First-principles data

| Formula | Space group | Case | Method | Remark | Result |
|---|---|---|---|---|---|
| Ag2MgGeS2Te2 | Fmm2, #42 | - | PBEsol+D3(BJ) | - | DOS within ~0.2 eV of E_F 0.067 states/eV per atom |
| Cd2Zn3S2Se3 | R3m | +2% biaxial strain in the (11-20) plane | r2SCAN meta-GGA | - | lowest zone-centre optic mode frequency (negative when imaginary) 30.83 cm-1 |
| CsKSe | F-43m, #216 | - | mBEEF | - | theoretical lowest direct band-gap energy E_dir 2.781 eV |
| Cs2TlVSe4 | I-42m, #121 | -2.25% [110] uniaxial strain | GGA-PBEsol | - | elastic strain energy 0.066 meV/atom; longitudinal stress in uniaxial tension (+) or compression (−) -0.029 GPa |
| SnVAsO6 | P312, #149 | - | LDA+U | not the ground state | atomic volume 10 Å3/atom |
| RbGaBrCl2 | P1, #1 | - | HSE06 hybrid DFT | doubtful: it includes the strain energy of another functional's geometry | energy relative to the composition-weighted average of RbGaCl3 and RbGaBr3 in their C2/m forms 0.351 meV/atom |
| MgY2Cu | P4/mmm, #123 | - | OFR2 | - | DOS within ~0.2 eV of E_F 0.860 states/eV per atom; mean magnitude of the group velocity on the Fermi surface 3.328 10⁵ m/s |
| InAl4P3Sb2 | R3m, #160 | - | PET-OMAD-S (machine-learned potential) | - | atomic volume 25 Å3/atom |
| MgBe2Te3 | Cc | - | r2SCAN meta-GGA | - | polycrystalline shear wave velocity 2.464 km s⁻¹; Debye temperature from elastic constants 275.5 K |
| Sr2AgCd | Amm2, #38 | - | rVV10 | doubtful: it includes the strain energy of another functional's geometry | E_form -0.3 eV atom⁻¹ |
| HfZr3N | Pm-3m, #221 | - | r2SCAN meta-GGA | - | DOS within ~0.2 eV of E_F 0.834 states/eV per atom; orientationally averaged unscreened plasma frequency 4.335 eV; direction-averaged resistivity scaling figure of merit (ρ_0λ) 10.63 10⁻¹⁶ Ω m² |
| Al3P2Sb | I-4m2, #119 | -1% [001] uniaxial strain | SCAN0 | - | theoretical lowest direct band-gap energy E_dir 2.702 eV |
| GdTaSbO | P4/nmm, #129 | - | HSE06 hybrid DFT | - | atomic volume 20 Å3/atom |
| In3TeSeS | P3m1, #156 | - | GGA-PBEsol | - | atomic volume 25 Å3/atom |
| Cs2Sn2BrCl5 | Cm, #8 | - | GGA-PBEsol | - | E_form -1.5 eV atom⁻¹ |
| Al3As2Sb | I-4m2, #119 | - | HSE06 hybrid DFT | without LO-TO splitting | ω_max(Γ) 378 cm-1 |